r2SCAN+rVV10 run on Si(100)-(2×1), with one OH and one H on each dimer, and every OH on the same side of the row, Zr atom (in C11H24N3Zr; bonded to 3 N and 5 C, and to O of the surface) of reacted ZrCp(NMe2)3 (turned into C11H24N3Zr (with H from the slab, on O)), coverage 0.85 per nm² (remark: other products may be lower) finished: smallest bonded Zr–N distance = 2.06 Å, longest Zr–N bond length = 2.51 Å, smallest bonded Zr–C distance = 2.52 Å, longest Zr–C bond length = 2.56 Å, zirconium–oxygen bond distance to the surface = 2.03 Å, height h above the top non-H atom of the adsorbate-free slab = 2.1 Å